r²SCAN ΔSCF on r²SCAN+rVV10 geometries gives a Hf atom (in C6H19HfInN3O2; bonded to O and 3 N) of the adsorbed product of the step In-O-H* + Hf(NMe2)4 → In-O-Hf(NMe2)3* + HNMe2 (earlier: InMe3 binds at O-H and loses Me as CH4, then H2O replaces the grafted group's Me with OH, releasing CH4 (twice)) on α-cristobalite SiO₂(101) surface with 4.9 single silanol groups per nm² (areal coverage of 0.61 per square nanometer) (remark: not checked against measurements; the product may have lower forms; less sure for a transition metal in a compound) a core-level Hf 4f7/2 binding-energy shift (relative to Hf bonded to 4 N in gaseous Hf(NMe2)4) of 1.26 eV, an initial-state part of the Hf 4f7/2 shift (relative to Hf bonded to 4 N in gaseous Hf(NMe2)4) of 1.70 eV and a final-state (screening) part of the Hf 4f7/2 shift (relative to Hf bonded to 4 N in gaseous Hf(NMe2)4) of -0.44 eV.